compound & case & functional & remark & core-level Mo 3d5/2 binding energy (from the Fermi level, calibrated to one measured line) [eV] & core-level Mo 3d5/2 binding-energy shift (relative to the substrate's own line) [eV] & initial-state part of the Mo 3d5/2 shift (relative to the substrate's own line) [eV] & final-state (screening) part of the Mo 3d5/2 shift (relative to the substrate's own line) [eV] \\
\hline
Mo(110), with half a layer of O in threefold hollows (2×1) & surface Mo atom (bonded to 2 O and 10 Mo, and to O of the adsorbate; 1.1 Å below the adsorbate-free surface's top heavy atom) beside intact adsorbed benzaldehyde, coverage 0.89 per nm² & r2SCAN ΔSCF on r2SCAN+rVV10 geometries & its lab check passed, but had no case like this & 228.39 & 0.50 & 0.58 & -0.08 \\